Computed values

1. La2Si2O7 glass, reaction Si-O + H2S → Si-SH + H-O of one molecule with one Si-O bond, at one 1.61 Å bond picked for a low transition state, with the attacked Si bonded to 4 O, and the leaving O to 1 Si and 2 La at angles of 99° and 109° to the bond, in the product: r2SCAN+rVV10 (remark: a learned potential made the glass; other bonds change too; the attacked bond doesn't fully break) Bader charge of the attacked Si 3.15 e, Bader charge of the leaving O -1.50 e, Bader charge of the molecule's S -0.62 e, Bader charge of the transferred H 0.68 e
2. phosphorus-doped oxide (PSG) with 1 P per 8 Si (Si32P4O74 cell), reaction Si-O + CH3OH → Si-OCH3 + H-O of one molecule with one Si-O bond, at one 1.63 Å bond picked for a low transition state, with the attacked Si bonded to 4 O, and the leaving O to 1 P and 1 Si at an angle of 155° to the bond, before the molecule comes: r2SCAN+rVV10 (remark: the glass is a bond-switching model) Bader charge of the attacked Si 3.27 e, Bader charge of the leaving O -1.60 e